Formula & Symmetry & Theory & Cell volume per atom [Å³/atom] \\
\hline
CsCuHgTe2 & I-4m2 & r²SCAN & 33 \\
Hg2InKO4 & P2/m & r²SCAN & 18 \\